Calculations on the Ni_Si defect in 3C-CSi (charge state +2) with PBEsol (partly with r2SCAN force constants) + T-matrix (remark: not checked against measurements; the defect's scattering is probably a little low; a charged defect's resonance can depend on the cell's size; from a small supercell, whose images affect the defect strongly) yield a lowest resonance frequency of phonon scattering from scattering phase shifts, sharp and broad resonances alike of 6.0 THz.
Calculations on the Mgᵢ defect in corundum-type Ga₂O₃ (charge state +2) with PBEsol (partly with r2SCAN force constants) + T-matrix (remark: not checked against measurements; the defect's scattering is probably a little low; a charged defect's resonance can depend on the cell's size) yield a lowest resonance frequency of phonon scattering from scattering phase shifts, sharp and broad resonances alike of 3.8 THz.